DFT results

| Formula | Symmetry | Functional | Result |
|---|---|---|---|
| N2 Sc1 Zr2 | #71 | r2SCAN meta-GGA | 450 nm reflectance 48 %; 550 nm reflectance 41 %; 633 nm reflectance 40 %; 650 nm reflectance 42 % |
| Bi1 Br6 K1 Ni1 | #149 | r²SCAN+U+rVV10 shifted to the HSE06 gap | E_onset (direct absorption, α = 1/μm) 3.85 eV; calculated absorption onset relative to the band gap 0.38 eV; E_onset (direct absorption, α = 10/μm) 4.62 eV; direct-transition absorption coefficient α(589 nm) 0.00 per μm; theoretical maximum power conversion efficiency of a 0.5 μm thick solar cell from direct absorption 0.5 % |
| Bi4 Pd6 Sr1 | #187 | r2SCAN meta-GGA | closest Pd–Bi contact distance 2.71 angstrom; closest Sr–Bi contact distance 3.40 angstrom |
| CuMnAu2O6 | C2/c | r²SCAN+U shifted to the HSE06 gap | calculated absorption onset relative to the band gap 0.10 eV; E_onset (direct absorption, α = 10/μm) 1.18 eV; direct-transition absorption coefficient α(589 nm) 21 per μm; theoretical maximum power conversion efficiency of a 0.5 μm thick solar cell from direct absorption 29.3 % |